Computed values

According to r²SCAN+rVV10, a free-standing (111) slab of polar orthorhombic (Pca21) HfO2 with 3 cation layers (polar axis c, with 4 × (O replaced by 2 F) on each face per 45 Å² cell) (remark: not checked against measurements; it may have no barrier to the lower form; only metastable) has a mean F bond length, 1-cation site, positive polar surface of 1.88 Å, a mean Bader charge of F bound to 1 cation(s) at the polarization's positive face of -0.65 e, a mean bond length of fluorine with 2 cation neighbours on the positively polarised face of 2.16 Å, an average Bader charge of 2-fold coordinated F on the positive polar surface of -0.75 e, a mean bond length of fluorine with 3 cation neighbours on the positively polarised face of 2.21 Å and an average Bader charge of 3-fold coordinated F on the positive polar surface of -0.78 e. At the binary-encounter-Bethe (BEB) theory on G0W0 levels//ωB97X-D3(BJ) level, gaseous NbF5(SMe2) (name: (dimethyl sulfide)pentafluoroniobium) (remark: not checked against measurements) shows a ⟨σ_ion v⟩ for Maxwellian electrons at kT_e = 2 eV of 1.5e-16 m³/s, a ⟨σ_ion v⟩ for Maxwellian electrons at kT_e = 3 eV of 1.7e-15 m³/s, a ⟨σ_ion v⟩ for Maxwellian electrons at kT_e = 5 eV of 1.5e-14 m³/s and a ⟨σ_ion v⟩ for Maxwellian electrons at kT_e = 10 eV of 9.9e-14 m³/s. According to PW6B95-D3(BJ)//ωB97X-D3(BJ), the gas-phase protolysis Hf(N(CH3)2)3Cp + HCOOH → Hf(N(CH3)2)3(HCOO) + CpH (remark: the same calculation in ωB97M-V missed its lab check on activation energies; part of the path wasn't followed, so the barrier may be higher) has an enthalpy barrier at 298 K with respect to the free reactants on the singlet potential energy surface of 52.6 kJ mol⁻¹. According to HSE06 on r²SCAN geometries, a Ga atom (neighbours O at 1.80, 1.86 and 1.92 Å; H at 1.62 Å; nearest metal Zn at 2.89 Å; 1.6 Å from the defect) at an O vacancy holding two H (charge +2; as one H on metal and a hydroxyl; the missing O was bonded to 1 Ga and 3 Zn; nearest metals Ga at 1.6 Å, Zn at 2.1 Å, Zn at 2.1 Å, Zn at 2.6 Å and In at 3.4 Å) in amorphous oxide with a metal composition of In:Ga:Zn = 1:3:6 (remark: such values missed their lab check; a learned potential made the glass) has a ⁷¹Ga quadrupole coupling C_Q (eQV_zz/h) of -18.4 MHz and an electric field gradient asymmetry parameter of 0.82. At the B3LYP-D4/C-PCM level, the second transition state in the aqueous cleavage of the Zn-O bond of Zn(OH)(H2O)2-OZn(OH)(H2O)2 (a cluster model of an oxide of In, Ga, Zn or Sn, such as IGZO or ITO) by NH2OH (by its O) (3 further explicit waters, etchant at 1 mol/L, a path on which the metal first binds the new group; at this point: Zn-O breaks) shows a Zn(central)–O(leaving) bond length of 2.904 Å and an imaginary frequency magnitude of 83 cm-1. According to ωB97M-V/SMD//B3LYP-D4, In-O bond breaking by HF2⁻(aq) in In2O3 modeled as an InF2(H2O)-OIn(OH)2(H2O) cluster (3 further explicit waters, etchant at 1 mol/L, a path on which the metal first binds the new group) (remark: this method missed its lab check; includes the metal's uptake of water; the metal may hold too few waters; forms with a further bridge, which can be much lower, were left out) has a ΔE‡ of TS3 for 2 H transfers, measured from the separated reactants of -128.1 kJ mol⁻¹. According to r²SCAN+rVV10 on rev-vdW-DF2 geometries, an ordered monolayer of the carboxylic acid C12H24O3 (R-COOH → RCOO* + ½ H2, R = 11-hydroxyundecyl) on bare (111)-oriented silver surface (remark: this kind of calculation missed its lab check) has a surface density that minimises the energy per adsorbed molecule (3.97, 4.63 and 5.56 compared) of 5.56 molecules/nm². According to r²SCAN+rVV10, the reaction O-Si(OEt)3* + N2H4 → O-Si(OEt)2(NHNH2)* + EtOH (co-reactant's ligand exchange; following O-H* + Si(OEt)4 → O-Si(OEt)3* + EtOH; the grafted Si is bonded to one O of the surface) on α-cristobalite SiO2(101) surface with 4.9 single silanol groups/nm² (1.63 nm² cell) has a highest occupied level of the slab relative to the vacuum level after the reaction and removal of any gaseous product of -6.45 eV, a position of the reacted slab's lowest empty electronic state relative to E_vac after release of any product gas of -0.83 eV and a change in slab dipole per cell along the outward normal from before to after the step, once any volatile product has left of 0.26 e Å. At the DFT (r2SCAN) level, an In atom (bonded to 5 O; 3.04 Å from the defect) at interstitial H (charge -1; as a hydroxyl; nearest metals Zn at 2.4 Å, Zn at 2.4 Å, Zn at 2.7 Å, Zn at 2.7 Å and Zn at 3.0 Å) in amorphous indium zinc oxide with an atomic In:Zn ratio of 1:5 (remark: such values missed their lab check, which had only other elements; a learned potential made the glass; it may ionize in a larger cell; metals trap two of the electrons, and in HSE06 such forms are almost never as stable as charge +1; includes a lasting rearrangement of the glass) shows a nuclear quadrupole interaction constant C_Q(¹¹⁵In) of -174 MHz and an electric field gradient asymmetry parameter of 0.87. According to DFT-PBEsol, H at the Σ3 (112)[1-10] symmetric tilt grain boundary in fcc Al (1.28 solute atoms per nm²) (remark: the same calculation in r2SCAN missed its lab check) has a segregation energy at the most stable site, relative to the most stable site in bulk Al (negative = bound) of -0.25 eV. At the r²SCAN on HSE06 geometries level, the F_O–La_Zr pair in zircon-type ZrSiO4 (charge -1, spin 1/2, about Cs symmetry, nucleus: O with 1 Si at 1.60 Å and 2 Zr at 2.14 to 2.21 Å, 2.14 Å from the atom with the most spin) (remark: this charge is never the stable one; in a test radical the isotropic part was over 25% off the all-electron value) shows a ¹⁷O hyperfine coupling (Axx + Ayy + Azz)/3 of 2.47 MHz and an A_dip(¹⁷O) (A∥ = A_iso + 2A_dip) of -1.74 MHz. According to DFT (r2SCAN), an O atom (bonded to 2 In and 1 Zn; 2.99 Å from the defect) at an O vacancy with one H 3.4 Å away (charge -1; as H on metal; the missing O was bonded to 1 In, 1 Ga and 2 Zn; the metals nearest to the vacant site are In at 1.4 Å, In at 2.1 Å, In at 2.1 Å, Zn at 3.0 Å and Ga at 3.4 Å) in amorphous oxide with a metal composition of In:Ga:Zn = 4:2:3 (remark: not checked against measurements; a learned potential made the glass; metals trap two of the electrons, and in HSE06 such forms are almost never as stable as charge +1; without the cell's charged background, about 0.2 eV higher per unit of positive charge; with the core hole its sign may differ) has an initial-state O 1s core-level shift (CLS) from the mean O binding energy in the defect-free film of -0.33 eV and an initial-state chemical shift of the O 1s XPS binding energy from the same atom's defect-free value of -0.04 eV. According to ωB97M-V/SMD//B3LYP-D4, Ga-As bond breaking by OH⁻(aq) in GaAs modeled as a GaCl2(H2O)-AsH2 cluster (3 further explicit waters, etchant at 1 mol/L, hydrolysis) (remark: this method missed its lab check; includes the metal's uptake of water; the metal may hold too few waters) has an E(TS1) − E(separated reactants), Ga–O made and Ga–As broken of -27.2 kJ mol⁻¹. At the DFT-PBEsol level, the band of the wag of CH2 bonded to C and Ru (the lower in wavenumber of 2 such; one mode per cell) at the reacting site after the step Ru(dmbd)(CO)3 → Ru(dmbd)(CO)2* + CO (dmbd = 2,3-dimethylbutadiene) on (0001) surface of β-Si3N4 bearing 6.0 NH2 and 6.0 NH per square nanometer (1.5 nm² cell) (remark: not checked against measurements; the product may have lower forms) shows a per-cell infrared absorption intensity for light polarized normal to the surface of 1.7 km/mol. According to DFT (r2SCAN), silicon at the coincidence-lattice interface of iridium (111) with the aluminum-terminated (0001) face of α-phase Al2O3 (substituting on the most open Ir site, one solute atom per 0.77 nm², matched at 3:1 surface cells, rotated by 30°, Al2O3 strained by -1.1% and -1.1%) (remark: not checked against measurements; an idealized interface, with no sites tried inside the Al2O3; the cell's two interfaces act on each other across the thin layer) has a segregation energy relative to a substitutional site in bulk Ir (negative = favorable segregation) of -0.50 eV. According to DFT-PBEsol, a-Zr3Al (melt-quenched) (remark: a learned potential made the glass) has a ρ of 5.97 g/cc and a volume change from the Pm-3m crystal with as many atoms (uncertain by 0.5 points or more) of 3.0 %. At the DFT-PBEsol level, the band of the antisymmetric Al-O stretch of OH bonded to three Al (7 modes per cell) on chlorinated α-Al2O3(0001), with 5.1 terminal Cl and 5.1 bridging OH per nm² (1.4 nm² cell) (remark: such values missed their lab check in r2SCAN+rVV10) shows an intensity-weighted mean harmonic frequency of 629 cm-1. According to RPBE//r²SCAN+rVV10, the reaction Si-H* + Cu(hfac)2 → Si-Cu(hfac)* + Hhfac (ligand exchange on a hydrogen-ended surface) on 2×1-reconstructed Si(100) with each dimer atom terminated by one H (1.18 nm² cell) (remark: not checked against measurements) has a ΔE_ads before reaction (negative if bound) of 0.61 eV, an energy of the separated products relative to the separated reactants of 0.58 eV, a reaction energy at the most stable site found, from separated reactants to separated products of 0.51 eV, a reaction energy excluding product desorption (separated reactants to adsorbed products) of 0.94 eV and an energy of desorption of the gaseous product of -0.36 eV. At the RPBE level, chlorine at the [1-10] tilt Σ3 (111) symmetric coincidence-site-lattice grain boundary in BCC W (one solute atom per 0.70 nm²) (remark: the same calculation in r2SCAN missed its lab check) shows a lowest segregation energy, referenced to a substitutional site in bulk W (negative values favour segregation) of -2.00 eV. According to rev-vdW-DF2, CH3O adsorbed on Rh(111) precovered with 11.9 F per nm² (1.01 nm² cell) has a net charge of the adsorbed species by Bader analysis of -0.17 e, an adsorption-induced work function shift Δφ of -0.63 eV and a highest adsorbate normal-mode frequency (harmonic approximation) of 3058 cm-1. At the PBEsol on r²SCAN+rVV10 geometries level, perovskite BaZrO3 with 1 C for Zr in 8 formula units (stress-free, space group R3m, pseudocubic axes a ≤ b ≤ c) (remark: not checked against measurements; its symmetry isn't settled) shows a ⟨Z*aa⟩ of C of 2.56 e, a mean carbon dynamical effective charge along the b axis of 2.56 e, an average c-axis Born charge of carbon of 2.56 e, a ⟨Z*aa⟩ of O of -2.67 e, a mean oxygen dynamical effective charge along the b axis of -2.67 e and an average c-axis Born charge of oxygen of -2.67 e. According to r²SCAN+rVV10, zinc blende GaN with As on 2.08% of the anion sites (stress-free, Ga48N47As cell) (remark: not checked against measurements) has an energy above the wurtzite phase of 10.6 meV per formula unit. According to hybrid DFT (HSE06), Br_O in c-diindium trioxide (net spin 0 μB at charge +3 and 1 μB at charge +2) (remark: from an extrapolated curve; such values missed their lab check) has a Franck–Condon relaxation energy in charge state +3 after a vertical transition from charge state +2 of 1.72 eV, a Huang-Rhys parameter for charge state +3, from the relaxed geometry of charge state +2 of 50, a Franck–Condon relaxation energy in charge state +2 after a vertical transition from charge state +3 of 2.05 eV and a Huang-Rhys parameter for charge state +2, from the relaxed geometry of charge state +3 of 94. At the hybrid DFT (HSE06) level, Ga on B's site beside an adatom of H in free-standing monolayer h-BN (remark: such sites, shapes and spins missed their lab check) shows a total magnetic moment (spin only) in charge state +1 of 0.0 μB, a Ga–N bond length to the nearest neighbor (q = +1) of 1.75 Å, a net atomic charge of Ga from Bader analysis, charge state +1 of 1.69 e, a H–N bond length to the nearest neighbor (q = +1) of 1.02 Å, a net atomic charge of H from Bader analysis, charge state +1 of 0.43 e and a total magnetic moment (spin only) in charge state 0 of 1 μB.